According to MACE-MPA-0 (machine-learned potential), tetragonal Zr₃HfCN₃ [P4mm, #99] has a formation energy per atom of -1.6 eV atom⁻¹. At the DFT-PBEsol level, In4GaSb5 [Imm2] shows an average volume per atom of 33 A^3/atom. At the DFT-HSE06 level, orthorhombic Ba₂InAlO₅ [Imma, #74] shows a calculated min. direct gap of 3.264 eV. At the HSE06+BSE level, triclinic MgAl₂SeS₂Te [P1, #1] shows a BSE refractive index at 589 nm of 2.537.